GaB5P6 (space group P31m) was studied in PBE (remark: doubtful), where its average ε_∞ equals 9.820.